Simulation summary

Within r2SCAN+rVV10 with HSE06 band edges, Ag at the Sb position ($\mathrm{Ag_{Sb}}$) in stibnite antimony trisulfide (Pnma, orthorhombic) (Wyckoff 4c, CN = 6 (S), d$_{avg}$ = 2.84 Å) (remark: a lower state may be missing; a charge may not be stable; a further charge may be stable) is found to have a q$_{min}$ (lowest stable charge state) of -4 e.

Within r2SCAN with HSE06 band edges, Co on Pb's site in PbZrO3 (Pbam) (on the 4g site with 4 O neighbours at a mean 2.50 Å) (remark: this method missed its lab check) is found to have a q$_{min}$ (lowest stable charge state) of -3 e.